First-principles data

formula  case  theory  remark  net charge on the reacting Sn atom from Bader analysis of the transition state [e]  net charge on the reacting N atom from Bader analysis of the transition state [e]
α-cristobalite SiO2(101) at a hydroxyl coverage of 4.9 nm⁻² (one OH per silanol Si)  reaction O-Sn(tBu)(NMe2)2* + H2O → O-Sn(tBu)(NMe2)(OH)* + HNMe2 (co-reactant's ligand exchange; following O-H* + Sn(tBu)(NMe2)3 → O-Sn(tBu)(NMe2)2* + HNMe2; the grafted Sn is bonded to one O of the surface), 1.63 nm² cell  r2SCAN+rVV10  charges from the smooth valence density  1.99  -1.24